Q: What does r2SCAN give for Ag2Cu3AuSn2 (Pm) (+1% (001) biaxial strain)?
A: The electronic density of states near the Fermi level (within about 0.2 eV) is 0.253 states/eV per atom.

Q: What does PBEsol give for Fe5Ni (P-6m2) (on the lattice of Ru5Ni) (remark: doubtful)?
A: The electronic density of states near the Fermi level (within about 0.2 eV) is 1.752 states/eV per atom and the electron spin polarization in an energy window around E_F is -33.20 %.

Task: estimate the LDA result for a 2D slab of iron(II) sulfide (in-plane uniaxial ε = -0.75%, ⊥ shortest lattice translation).
Answer: electronic density of states near the Fermi level (within about 0.2 eV) 0.485 states/eV per atom, energy relative to the unstrained structure 0.202 meV/atom and uniaxial stress as force per unit width (positive for tension) -0.279 N/m

Task: estimate the PBE result for Ta3MoO6 (R3) (uniaxial [0001] strain of +0.5%).
Answer: electronic density of states near the Fermi level (within about 0.2 eV) 0.533 states/eV per atom

Q: What does MS2 give for TaNbC2 (R-3m) (biaxially strained by -1.5% in the (0001) plane, cell otherwise fixed)?
A: The electronic density of states near the Fermi level (within about 0.2 eV) is 0.308 states/eV per atom and the average Fermi velocity is 8.081 10⁵ m/s.

Q: What does PBEsol give for TaSnS3Te (P3m1)?
A: The electronic density of states near the Fermi level (within about 0.2 eV) is 0.481 states/eV per atom.

Q: What does PBEsol give for ErTaO2S2 (R-3m) (remark: doubtful)?
A: The electronic density of states near the Fermi level (within about 0.2 eV) is 0.849 states/eV per atom.

Task: estimate the PBE+rVV10L result for NbAg (Pm-3m).
Answer: electronic density of states near the Fermi level (within about 0.2 eV) 0.855 states/eV per atom, average Fermi velocity 3.549 10⁵ m/s and structural energy difference relative to the Cmmm form 280.2 meV/atom

Q: What does PBEsol give for NbTi5C2N2 (C2) (-2% (001) biaxial strain)?
A: The electronic density of states near the Fermi level (within about 0.2 eV) is 0.588 states/eV per atom, the energy relative to the unstrained structure is 13.88 meV/atom and the mean in-plane stress (negative in compression) is -9.810 GPa.

Q: What does AM05 give for Al2PBi (R3m) (+0.75% (11-20) biaxial strain)?
A: The electronic density of states near the Fermi level (within about 0.2 eV) is 0.054 states/eV per atom.

Q: What does PBE give for calcite-type vanadium borate (R-3c) (-2.4% (0001) biaxial strain)?
A: The electronic density of states near the Fermi level (within about 0.2 eV) is 0.371 states/eV per atom, the electron spin polarization in an energy window around E_F is 100 % and the largest on-site spin moment is 1.897 μ_B.

Task: estimate the PBE result for SnGe3 (R3m) (under +1.5% shear between [0001] and [1-100]).
Answer: electronic density of states near the Fermi level (within about 0.2 eV) 0.080 states/eV per atom, energy relative to the unstrained structure 0.579 meV/atom and shear stress component 0.453 GPa

Task: estimate the r2SCAN result for InGa2AsBi2 (Cm).
Answer: electronic density of states near the Fermi level (within about 0.2 eV) 0.052 states/eV per atom

Q: What does LDA give for MoReTe4 (Cm)?
A: The electronic density of states near the Fermi level (within about 0.2 eV) is 0.425 states/eV per atom.

Task: estimate the PBEsol result for Nb2CrFe (P4/mmm).
Answer: electronic density of states near the Fermi level (within about 0.2 eV) 0.681 states/eV per atom, average Fermi velocity 2.894 10⁵ m/s and electron spin polarization in an energy window around E_F 15.78 %

Q: What does r2SCAN give for AgPb (Pm-3m)?
A: The electronic density of states near the Fermi level (within about 0.2 eV) is 0.334 states/eV per atom and the average Fermi velocity is 11.74 10⁵ m/s.

Task: estimate the PBEsol result for Fe2CoPd (Cmmm).
Answer: electronic density of states near the Fermi level (within about 0.2 eV) 0.736 states/eV per atom, electron spin polarization in an energy window around E_F -55.34 % and largest on-site spin moment 2.787 μ_B

Task: estimate the PBEsol result for hcp tin.
Answer: electronic density of states near the Fermi level (within about 0.2 eV) 0.508 states/eV per atom, average Fermi velocity 12.50 10⁵ m/s and energy difference ΔE relative to the diamond-type (A4) structure 5.87 meV/atom

Task: estimate the RPBE result for WAs (P63mc).
Answer: electronic density of states near the Fermi level (within about 0.2 eV) 0.964 states/eV per atom

Q: What does r²SCAN+rVV10 give for Tl2Ga2SbBi3 (Pm) (-3.6% (001) biaxial strain)?
A: The electronic density of states near the Fermi level (within about 0.2 eV) is 0.460 states/eV per atom.

Q: What does PBEsol give for BaSb2 (P21/m) (uniaxial [010] strain of +1.5%) (remark: doubtful)?
A: The electronic density of states near the Fermi level (within about 0.2 eV) is 0.151 states/eV per atom.

Q: What does LDA give for Fe3Zn (Fm-3m) (5 GPa)?
A: The electronic density of states near the Fermi level (within about 0.2 eV) is 1.069 states/eV per atom, the average Fermi velocity is 1.960 10⁵ m/s, the electron spin polarization in an energy window around E_F is -57.70 % and the largest on-site spin moment is 2.243 μ_B.

Task: estimate the LDA result for BiFeTe3 (Pm-3m).
Answer: electronic density of states near the Fermi level (within about 0.2 eV) 1.082 states/eV per atom, electron spin polarization in an energy window around E_F -19.41 % and largest on-site spin moment 1.598 μ_B

Task: estimate the LDA result for Pb2FeCoO6 (Fm-3m) (4 GPa).
Answer: electronic density of states near the Fermi level (within about 0.2 eV) 0.634 states/eV per atom, electron spin polarization in an energy window around E_F -13.79 % and largest on-site spin moment 2.306 μ_B